Computed values

| formula | symmetry | functional | remark | mixing energy relative to InGa5N6 and InAl5N6 in the Cm structure [meV/atom] |
|---|---|---|---|---|
| Al3 Ga2 In1 N6 | Cm | MACE-MPA-0 (machine-learned potential) | - | 0.313 |
| Al2 Ga3 In1 N6 | Cm | PBE+D3(BJ) | doubtful: it includes the strain energy of another functional's geometry | -1.666 |